Simulation summary

Crystal	System	Method	Remark	Result
clean Si0.5Ge0.5(100)-p(2×2) with buckled dimers	reaction SiH3Cl → SiH3* + Cl*, 1.22 nm² surface unit cell	HSE06-D3(BJ)//r²SCAN+rVV10	not checked against measurements; one random arrangement of the alloy	ΔEr for forming the adsorbed products from the non-interacting reactants -1.76 eV
cleavage of hydrogen from surface-bound SiH2I, with SiHI and H both staying adsorbed, on TaSi2(10-12) terminated by silicon	-	optB88-vdW//rev-vdW-DF2	not checked against measurements	ΔEr (each adsorbed species calculated separately) -0.19 eV
porous organosilicate glass (SiCOH) with a CH3:Si ratio of 2:3 (Si27C18O45H54 model)	reaction Si-CH3 + H2 → Si-H + CH4 of one molecule with one Si-CH3 bond, attack at the Si of one SiO3C1 unit, 1.84 Å bond taken as typical, leaving C attached to 3 H and 1 Si at 111°, 111° and 111° to this bond	PBE0-D3(BJ) on r²SCAN+rVV10 geometries	the same calculation in r2SCAN+rVV10 missed its lab check on reaction energies; the glass is a bond-switching model	ΔE_rxn (vs. free molecule + empty glass, by-product removed to the gas phase, negative = favourable) -0.02 eV
OH-terminated amorphous HfO2 (6.7 OH nm⁻²)	reaction O-H* + RuCpEt(CO)2 → O-RuEt(CO)2* + CpH (RuCpEt(CO)2 = dicarbonyl(cyclopentadienyl)(ethyl)ruthenium), 1.19 nm² surface unit cell	ωB97M-V//r²SCAN+rVV10	not checked against measurements; one patch of a glass that a learned potential made	ΔEr for forming the adsorbed products from the non-interacting reactants -0.30 eV; net reaction energy with reactants and products at infinite separation 0.52 eV; E(separated products) − E(separated reactants), with the surface annealed 0.27 eV; energy of desorption of the volatile product 0.83 eV
dissociation of adsorbed (CH3)3CNH into (CH3)3CN* and H* on Si-terminated t-MoSi2(112) (tetragonal)	-	r²SCAN+rVV10//rev-vdW-DF2	not checked against measurements	ΔEr (each adsorbed species calculated separately) -0.21 eV
amorphous SiO2 with 4.1 OH per nm²	reaction O-H* + O-AlMeCl* → (O)2AlCl* + CH4 (later ligand exchange; following O-H* + AlMe2Cl → O-AlMeCl* + CH4; the grafted Al is bonded to one O and one OH of the surface), 1.45 nm² cell	rev-vdW-DF2//r²SCAN+rVV10	not checked against measurements; one patch of a glass that a learned potential made	energy change of reaction, final state = separated products 0.07 eV; best-site reaction energy, products separated -0.23 eV; energy of reaction to the adsorbed products (desorption not included) -0.16 eV; energy required to desorb the gaseous product 0.24 eV
reaction Sc(cyclo[C(CH2)CHCHCHCH])* → Sc* + cyclo[C(CH2)CHCHCHCH]* on Al/Sc-terminated Al3Sc(111) precovered with 12.1 N per nm²	1.16 nm² surface supercell	r²SCAN+rVV10//rev-vdW-DF2	this method puts whole depositions too far uphill; the surface itself rearranges; the layer rearranges into a lower form than its reference; the layer rearranges into a higher form than its reference, and a lower one may exist; the layer has a lower arrangement that the search missed; may include a further rebuilding of the surface	ΔEr (each adsorbed species calculated separately) -0.36 eV
reaction ScCp2Cl* + H* → ScCpCl* + CpH* on Sc/Si-terminated ScSi(010) (axes c < a < b)	-	r²SCAN+rVV10//rev-vdW-DF2	this method puts whole depositions too far uphill; the program warned about an electronic state	ΔEr (each adsorbed species calculated separately) 1.01 eV
dissociation of adsorbed CH3C(CH)NC(CH3)(O)NC(CH2)CH2 into adsorbed CH3C(CH)NC(CH3)NC(CH2)CH2 and O on Cu(111)	-	r²SCAN+rVV10//rev-vdW-DF2	not checked against measurements	ΔEr (each adsorbed species calculated separately) -0.64 eV
borosilicate glass with four B to 15 Si (modelled as Si30B8O72)	reaction B-O + NH3 → B-NH2 + H-O of one molecule with one B-O bond, at one 1.36 Å bond picked as typical, with the attacked B bonded to 3 O, and the leaving O to 1 B and 1 Si at an angle of 145° to the bond	r²SCAN+rVV10	this method missed its lab check on reaction energies; the glass is a bond-switching model	energy of reaction from the separated gas molecule and glass, negative when energetically favored 0.27 eV
reaction Ni(dmap)* → Ni(CH3N(CH3)CHCH(CH3)O)* + H* on Si-terminated NiSi2(111)	dmap: 1-dimethylamino-2-propoxide	RPBE//rev-vdW-DF2	this method puts whole depositions too far uphill	ΔEr (each adsorbed species calculated separately) 0.54 eV
SiN* + * → N* + Si* on Al-terminated θ-CuAl2(001), with * a surface site	-	RPBE//rev-vdW-DF2	not checked against measurements	ΔEr (each adsorbed species calculated separately) -1.04 eV
reaction Hf(HN(CH3)2)(N(CH3)2)(NH)* → Hf(N(CH3)2)(NH)* + HN(CH3)2* on Hf/N-terminated HfN(100)	-	rev-vdW-DF2	this method puts whole depositions too far uphill; the program warned about an electronic state	ΔEr (each adsorbed species calculated separately) -0.09 eV
Si(111), with one H on each top Si atom	etch step (*Si)SiI3 → *SiI + SiI2(g) (SiI2 leaving), 1.15 nm² cell	rev-vdW-DF2//r²SCAN+rVV10	r2SCAN+rVV10 missed its lab check on desorption	reaction energy E_rxn with the separated products as the final state 1.40 eV
bond scission in CH3OH* to give CH3* and OH* on Rh(111) with a pre-existing CO adlayer of density 6.0 nm⁻²	1.01 nm² surface supercell	rev-vdW-DF2	not checked against measurements	ΔEr (each adsorbed species calculated separately) 0.21 eV
dissociation of adsorbed COOH into adsorbed CO2 and H on Mo(111)	-	optB88-vdW//rev-vdW-DF2	not checked against measurements	ΔEr (each adsorbed species calculated separately) -1.09 eV
Al2O3 (amorphous, 7.2 OH/nm²) with the adsorbate from O-H* + Ru(PhEt)(Et-chd) → O-Ru(PhEt)(Et-chd·H)*	reaction Ru(PhEt)(Et-chd·H)* + H2 → RuH(PhEt)* + Et-chd·H2, 1.11 nm² surface unit cell	rev-vdW-DF2//r²SCAN+rVV10	not checked against measurements; one patch of a glass that a learned potential made; the slab has a lower form	ΔEr for forming the adsorbed products from the non-interacting reactants -0.95 eV; net reaction energy with reactants and products at infinite separation -0.83 eV; energy of desorption of the volatile product 0.12 eV
dissociation of adsorbed CH2C(C)CH into adsorbed CH2C(C)C and H on Ru(10-15)	-	rev-vdW-DF2	not checked against measurements	ΔEr (each adsorbed species calculated separately) -0.11 eV
cleavage of hydrogen from surface-bound TiHBr3, with TiBr3 and H both staying adsorbed, on Al3Ti(110) terminated by aluminum	-	r²SCAN+rVV10//rev-vdW-DF2	this method puts whole depositions too far uphill; may include the slab's own magnetism; the program warned about an electronic state	ΔEr (each adsorbed species calculated separately) 0.24 eV
surface reaction cyclo[C(CHCH3)CHCHCHCH](ads) → cyclo[C(CHCH2)CHCHCHCH](ads) + H(ads) on Ir(211)	-	r²SCAN+rVV10//rev-vdW-DF2	not checked against measurements	ΔEr (each adsorbed species calculated separately) -0.68 eV
formation of surface-bound CHCHCHCHCCH from adsorbed cyclo[C(CH)CHCHCHCH] on the Si termination of PtSi(011) (lattice constants b < a < c)	-	RPBE//rev-vdW-DF2	not checked against measurements	ΔEr (each adsorbed species calculated separately) 0.33 eV
reaction Nb(N(CH3)2)* → Nb(CH3NCH2)* + H* on Si-terminated NbSi2(10-12)	-	optB88-vdW//rev-vdW-DF2	this method puts whole depositions too far uphill	ΔEr (each adsorbed species calculated separately) 0.19 eV
amorphous Si3N4 with 4.3 F and 4.3 NH per nm²	reaction BuSH → SBu* + H* (by S-H scission, opening one of the surface's Si-N bonds; BuSH = butanethiol), 1.16 nm² cell	ωB97M-V//r²SCAN+rVV10	not checked against measurements; its edge-sharing tetrahedra may be unusually reactive; one patch of a glass that a learned potential made; the slab has a lower form	ΔEr for forming the adsorbed products from the non-interacting reactants -0.62 eV
the reaction C6H6* → CHCHCHCHCHCH* on Ni(111)	-	r²SCAN+rVV10//rev-vdW-DF2	not checked against measurements	ΔEr (each adsorbed species calculated separately) 0.73 eV
scission of chemisorbed SiCl2N(CH3)2 into adsorbed N(CH3)2 and adsorbed SiCl2 on CsCl-type RuSi(110) with Ru/Si termination	-	r²SCAN+rVV10//rev-vdW-DF2	not checked against measurements	ΔEr (each adsorbed species calculated separately) 0.83 eV
clean (110) facet of W	reaction PhPO3H2 → C6H6O3P* + H* (by O-H scission; PhPO3H2 = phenylphosphonic acid), 1.13 nm² surface unit cell	rev-vdW-DF2//r²SCAN+rVV10	not checked against measurements	ΔE_rxn (separated reactants → adsorbed products, surface annealed) -5.60 eV
the reaction CF2O* → CFO* + F* on Co(0001)	-	optB88-vdW//rev-vdW-DF2	not checked against measurements	ΔEr (each adsorbed species calculated separately) -1.04 eV
scission of SiFI3* into SiFI2* and I* on Si-terminated MnP-type RhSi(011) (cell axes ordered b < a < c)	-	RPBE//rev-vdW-DF2	not checked against measurements	ΔEr (each adsorbed species calculated separately) -1.34 eV
the reaction HCO* → CH* + O* on Pt(111)	-	rev-vdW-DF2	not checked against measurements	ΔEr (each adsorbed species calculated separately) 0.27 eV
(3 NH2 + 1 NH3) per 4 top Al atoms on AlN(0001)	reaction N-H* + HfCl4 → N-HfCl3* + HCl, 1.00 nm² surface unit cell	HSE06-D3(BJ)//r²SCAN+rVV10	not checked against measurements; the polar slab has an unscreened field	ΔEr for forming the adsorbed products from the non-interacting reactants -1.55 eV; net reaction energy with reactants and products at infinite separation -1.09 eV; energy of desorption of the volatile product 0.46 eV
the reaction Rh(CH2CHCH2)(CH2CHCH)* → Rh(CH2CHCH2)* + CH2CHCH* on Al/Rh-terminated RhAl(110)	-	RPBE//rev-vdW-DF2	this method puts whole depositions too far uphill	ΔEr (each adsorbed species calculated separately) 0.91 eV
the reaction H2* → 2 H* on Si-terminated CoSi2(111) precovered with 8.1 Cl per nm²	1.12 nm² cell	r²SCAN+rVV10//rev-vdW-DF2	not checked against measurements; the surface itself rearranges	ΔEr (each adsorbed species calculated separately) -0.65 eV